compound	space group	theory	result
NiHf2S4	Fd-3m	r²SCAN	imaginary part of the dielectric constant due to interband transitions at 0.5 eV 17; imaginary part of the dielectric constant due to interband transitions at 0.75 eV 18; imaginary part of the dielectric constant due to interband transitions at 1 eV 22; imaginary part of the dielectric constant due to interband transitions at 1.25 eV 26; imaginary part of the dielectric constant due to interband transitions at 1.5 eV 20; imaginary part of the dielectric constant due to interband transitions at 2 eV 8.0
Ta4Ir5Zn	P4/mmm	r²SCAN	imaginary part of the dielectric constant due to interband transitions at 0.5 eV 44; imaginary part of the dielectric constant due to interband transitions at 0.75 eV 23; imaginary part of the dielectric constant due to interband transitions at 1 eV 12; imaginary part of the dielectric constant due to interband transitions at 1.25 eV 8.2; imaginary part of the dielectric constant due to interband transitions at 1.5 eV 9.0; imaginary part of the dielectric constant due to interband transitions at 2 eV 18
Pt2TaGa	P4/mmm	r²SCAN	imaginary part of the dielectric constant due to interband transitions at 3 eV 13; imaginary part of the dielectric constant due to interband transitions at 5 eV 11
Pd8In2Ga	Immm	r²SCAN	imaginary part of the dielectric constant due to interband transitions at 3 eV 9.3; imaginary part of the dielectric constant due to interband transitions at 5 eV 5.0
YPdGe2	R-3m	r²SCAN	imaginary part of the dielectric constant due to interband transitions at 3 eV 15; imaginary part of the dielectric constant due to interband transitions at 5 eV 8.2
NaAgCl3	R-3c	r²SCAN	imaginary part of the dielectric constant due to interband transitions at 3 eV 0.50; imaginary part of the dielectric constant due to interband transitions at 5 eV 0.03
CrNi9Zn2	P4/mmm	r²SCAN	imaginary part of the dielectric constant due to interband transitions at 0.5 eV 88; imaginary part of the dielectric constant due to interband transitions at 0.75 eV 81; imaginary part of the dielectric constant due to interband transitions at 1 eV 68; imaginary part of the dielectric constant due to interband transitions at 1.25 eV 56; imaginary part of the dielectric constant due to interband transitions at 1.5 eV 50; imaginary part of the dielectric constant due to interband transitions at 2 eV 25
La2InSb4	P-4m2	r2SCAN+rVV10	imaginary part of the dielectric constant due to interband transitions at 0.5 eV 27; imaginary part of the dielectric constant due to interband transitions at 0.75 eV 21; imaginary part of the dielectric constant due to interband transitions at 1 eV 17; imaginary part of the dielectric constant due to interband transitions at 1.25 eV 9.7; imaginary part of the dielectric constant due to interband transitions at 1.5 eV 9.3; imaginary part of the dielectric constant due to interband transitions at 2 eV 13
Ca2Zn2Sn	Cmmm	r²SCAN	imaginary part of the dielectric constant due to interband transitions at 3 eV 9.8; imaginary part of the dielectric constant due to interband transitions at 5 eV 4.8
Ba2CuZnSn2	P-6m2	r²SCAN	imaginary part of the dielectric constant due to interband transitions at 0.5 eV 14; imaginary part of the dielectric constant due to interband transitions at 0.75 eV 20; imaginary part of the dielectric constant due to interband transitions at 1 eV 22; imaginary part of the dielectric constant due to interband transitions at 1.25 eV 28; imaginary part of the dielectric constant due to interband transitions at 1.5 eV 13; imaginary part of the dielectric constant due to interband transitions at 2 eV 8.3
LaIr2As2	P4/nmm	r²SCAN	imaginary part of the dielectric constant due to interband transitions at 3 eV 13; imaginary part of the dielectric constant due to interband transitions at 5 eV 10
Mg3Zn2As4	C2/m	r²SCAN	imaginary part of the dielectric constant due to interband transitions at 3 eV 15; imaginary part of the dielectric constant due to interband transitions at 5 eV 14
YPdAu	I4mm	r²SCAN	imaginary part of the dielectric constant due to interband transitions at 3 eV 11; imaginary part of the dielectric constant due to interband transitions at 5 eV 13
ThRu4B4	I41/acd	r²SCAN	imaginary part of the dielectric constant due to interband transitions at 3 eV 18; imaginary part of the dielectric constant due to interband transitions at 5 eV 11
NbW3Mo4	Pmmm	r²SCAN	imaginary part of the dielectric constant due to interband transitions at 3 eV 24; imaginary part of the dielectric constant due to interband transitions at 5 eV 23
SrPdO2	Cmme	r²SCAN	imaginary part of the dielectric constant due to interband transitions at 0.5 eV 41; imaginary part of the dielectric constant due to interband transitions at 0.75 eV 7.8; imaginary part of the dielectric constant due to interband transitions at 1 eV 3.2; imaginary part of the dielectric constant due to interband transitions at 1.25 eV 3.5; imaginary part of the dielectric constant due to interband transitions at 1.5 eV 4.4; imaginary part of the dielectric constant due to interband transitions at 2 eV 2.6
Pd8Ge2S	C2/m	r²SCAN	imaginary part of the dielectric constant due to interband transitions at 0.5 eV 67; imaginary part of the dielectric constant due to interband transitions at 0.75 eV 34; imaginary part of the dielectric constant due to interband transitions at 1 eV 23; imaginary part of the dielectric constant due to interband transitions at 1.25 eV 24; imaginary part of the dielectric constant due to interband transitions at 1.5 eV 22; imaginary part of the dielectric constant due to interband transitions at 2 eV 20
LaYPd4Sn2	P-6m2	r²SCAN	imaginary part of the dielectric constant due to interband transitions at 0.5 eV 54; imaginary part of the dielectric constant due to interband transitions at 0.75 eV 31; imaginary part of the dielectric constant due to interband transitions at 1 eV 22; imaginary part of the dielectric constant due to interband transitions at 1.25 eV 13; imaginary part of the dielectric constant due to interband transitions at 1.5 eV 10; imaginary part of the dielectric constant due to interband transitions at 2 eV 4.7
CsCl-type LaTl	Pm-3m	r²SCAN	imaginary part of the dielectric constant due to interband transitions at 3 eV 7.7; imaginary part of the dielectric constant due to interband transitions at 5 eV 10
ZrPdZn2	Pmmn	r²SCAN	imaginary part of the dielectric constant due to interband transitions at 3 eV 11; imaginary part of the dielectric constant due to interband transitions at 5 eV 14
PdPtBi4	P4/mmm	r2SCAN+rVV10	imaginary part of the dielectric constant due to interband transitions at 0.5 eV 127; imaginary part of the dielectric constant due to interband transitions at 0.75 eV 73; imaginary part of the dielectric constant due to interband transitions at 1 eV 33; imaginary part of the dielectric constant due to interband transitions at 1.25 eV 19; imaginary part of the dielectric constant due to interband transitions at 1.5 eV 14; imaginary part of the dielectric constant due to interband transitions at 2 eV 17
Y3Ni6Zn5	Immm	r²SCAN	imaginary part of the dielectric constant due to interband transitions at 0.5 eV 99; imaginary part of the dielectric constant due to interband transitions at 0.75 eV 54; imaginary part of the dielectric constant due to interband transitions at 1 eV 36; imaginary part of the dielectric constant due to interband transitions at 1.25 eV 29; imaginary part of the dielectric constant due to interband transitions at 1.5 eV 25; imaginary part of the dielectric constant due to interband transitions at 2 eV 18
Hf3Ir2In3	P-62m	r²SCAN	imaginary part of the dielectric constant due to interband transitions at 0.5 eV 34; imaginary part of the dielectric constant due to interband transitions at 0.75 eV 41; imaginary part of the dielectric constant due to interband transitions at 1 eV 52; imaginary part of the dielectric constant due to interband transitions at 1.25 eV 44; imaginary part of the dielectric constant due to interband transitions at 1.5 eV 29; imaginary part of the dielectric constant due to interband transitions at 2 eV 26
Ti5NbC5	C2/m	r²SCAN	imaginary part of the dielectric constant due to interband transitions at 3 eV 14; imaginary part of the dielectric constant due to interband transitions at 5 eV 10